{"compound": "underdense amorphous InGaZnO₄ of density 5.24 g/cm³", "system": "O atom (bonded to 3 Ga at 1.87 to 1.94 Å), defect-free, quenched sample 7", "method": "r2SCAN meta-GGA", "remark": "such values missed their lab check; a learned potential made the glass", "¹⁷O quadrupole coupling C_Q (eQV_zz/h) [MHz]": 4.57, "quadrupolar asymmetry": 0.22}